{"compound": "CoRu₂", "space_group": "C2/c, #15", "method": "LDA", "average nearest-neighbor distance at the 12-coordinate Co site [Å]": 2.566}
{"compound": "Al₂CuCo", "space_group": "P2/m, #10", "method": "PBEsol", "average nearest-neighbor distance at the 12-coordinate Co site [Å]": 2.610}
{"compound": "Cu₄AgCo", "space_group": "Cm, #8", "method": "PBE", "average nearest-neighbor distance at the 12-coordinate Co site [Å]": 2.634}
{"compound": "Co₃Pd₃FeMn", "space_group": "P2/m, #10", "method": "PBEsol", "average nearest-neighbor distance at the 12-coordinate Co site [Å]": 2.601}
{"compound": "CoNi3Ag2Sn2", "space_group": "Pm", "method": "PBE", "average nearest-neighbor distance at the 12-coordinate Co site [Å]": 2.733}